Calculated properties

[r²SCAN] In2O3 with an amorphous structure, O atom (bonded to 3 In; 3.58 Å from the defect) at an O vacancy (charge 0; the missing O was bonded to 4 In; nearest metals In at 1.8 Å, In at 2.2 Å, In at 2.9 Å, In at 3.0 Å and In at 3.1 Å) (remark: not checked against measurements; a learned potential made the glass; it may ionize in a larger cell; includes a lasting rearrangement of the glass; with the core hole its sign may differ): initial-state O 1s binding energy relative to the average for oxygen in the defect-free film = -0.08 eV, O 1s BE shift (initial state only, same atom, defective minus pristine) = 0.12 eV